Calculated properties

1. P substituting for Ni at the Σ5 (210)[001] symmetric tilt grain boundary in CsCl-type NiAl, substituting for Ni 2.7 Å from the boundary plane, one solute atom per 0.73 nm²: r²SCAN (remark: not checked against measurements) solute segregation energy, referenced to a substitutional site in bulk NiAl (negative values favour segregation) -0.65 eV
2. S substituting for Ni at the coincidence interface of NiAl(110) with bcc Ta(110), interfacial solute density of one atom per 0.70 nm², 2:3 surface cells in coincidence at 0°, tantalum layer strained by 0.1% and 0.1%: r²SCAN (remark: not checked against measurements; an idealized interface, with no sites tried inside the Ta; the solute relaxes over 1 Å off that site) E_seg at the most stable segregation site, relative to a substitutional site in bulk NiAl (negative if bound) -2.48 eV
3. substitutional Si on the Ni site at the NiAl(110)/Ru(0001) coincidence interface, interfacial solute density of one atom per 0.93 nm², 8:15 surface cells in coincidence at 30°, ruthenium layer strained by -0.2% and -2.2%: GGA-PBEsol (remark: not checked against measurements; an idealized interface, with no sites tried inside the Ru) E_seg at the most stable segregation site, relative to a substitutional site in bulk NiAl (negative if bound) -1.91 eV